Q: What does PBE0-D3(BJ)//ωB97X-D3(BJ) give for gaseous GeF4 (name: germanium tetrafluoride) (remark: not checked against measurements)?
A: The adiabatic ionisation energy is 14.52 eV, the EA_v is 0.32 eV, the EA_ad is 1.50 eV and the vertical electron detachment energy of the anion is 3.68 eV.